First-principles data

- P at the Ta-terminated Cu(111)/B1-TaN(111) coincidence interface, one solute atom per 0.72 nm², matched at 13:9 surface cells, rotated by 13.9°, TaN strained by -2.3% and -2.3%: RPBE (remark: the same calculation in r2SCAN missed its lab check; an idealized interface, with no sites tried inside the TaN; the partner has distorted; the conductor would break within itself first) Rice-Wang change in the work of separation per solute atom (negative if embrittling) (solute on the Cu fracture surface) 0.31 eV
- Ni substituting for Al at the Σ3 (112)[1-10] symmetric tilt grain boundary in L12 Al3Sc, one solute atom per 1.64 nm²: RPBE (remark: not checked against measurements; the cut leaves faces that lie above the crystal's plain ones) Rice-Wang change in the work of separation per solute atom (negative if embrittling) (solute left where the cleavage finds it) 0.56 eV
- Zr at the coincidence interface of Rh(111) with Si-terminated 3C-SiC(111), one solute atom per 0.75 nm², matched at 4:3 surface cells, rotated by 30°, SiC strained by 0.7% and 0.7%: r2SCAN (remark: this method missed its lab check; an idealized interface, with no sites tried inside the SiC; the conductor would break within itself first; includes a transfer of charge that parted faces wouldn't have) Rice-Wang change in the work of separation per solute atom (negative if embrittling) (solute on the SiC fracture surface) 2.51 eV, change in the work of separation per area (solute on the SiC fracture surface) 0.54 J/m²
- Mn substituting for Mo at the (114)[1-10] symmetric tilt grain boundary in C11b MoSi2, one solute atom per 0.81 nm²: RPBE (remark: not checked against measurements; the fracture surfaces are metastable) Rice-Wang change in the work of separation per solute atom (negative if embrittling) (solute at its most stable site on either fracture surface) -0.74 eV